Calculated properties

Crystal  Space group  Method  Remark  Formation enthalpy [eV atom⁻¹]
RuNbSi  #107  AM05  -  -0.61
GaAlZn₂P₂O₂  #7  DFT (r2SCAN)  -  -1.10
Sn₂ZrS₃Se₃  #156  rVV10  -  -0.78
LaNiCu2  R-3m  DFT (PBEsol)  -  -0.12
Hg₂OS  #8  DFT-LDA  doubtful: it includes the strain energy of another functional's geometry  -0.31
Au10InSn  C2/m  DFT (PBEsol)  -  -0.06
IrLiS₂  #164  mBEEF  -  -0.78
K2ZrCl2I4  C2/m  r2SCAN+D3(BJ)-ATM  -  -1.84
Ag₅Hf  #189  PET-OMAD-S (machine-learned potential)  -  -0.02
MgBa₂SeO₆  #225  GAM  -  -1.69
TbFCl₂  #15  SevenNet-0 (machine-learned potential)  -  -2.93
SnCdAg₂STe₃  #8  r2SCAN+SOC  doubtful: it includes the strain energy of another functional's geometry  -0.30
Cs3Li3Sb2  R-3m  DFT (PBEsol)  -  -0.49
InNaTe₂  #166  vdW-DF2  -  -0.57
La4Ga4SeS  C2/m  r2SCAN+rVV10  -  -1.49
Nb3CrRu4  Im-3m  DFT (PBEsol)  -  -0.10
TaNbW3  I4mm  rev-vdW-DF2  doubtful: it includes the strain energy of another functional's geometry  -0.07
Zn₂Ag₂ZrSr  #164  PET-OMAD-S (machine-learned potential)  -  -0.20
Pd₅Mn  #123  DFT (PBEsol)  not the ground state  -0.05
CdMg2STe2  C222  hybrid DFT (HSE06)  -  -0.90
NbV2N  C2/m  hybrid DFT (HSE06)  doubtful: it includes the strain energy of another functional's geometry  -0.85
SnCrO₂  #194  DFT (r2SCAN)  -  -1.77
AgAuCaBa  #38  WC  doubtful: it includes the strain energy of another functional's geometry  -0.48
ZnRhPtTi  #119  DFT-LDA  doubtful: it includes the strain energy of another functional's geometry  -0.82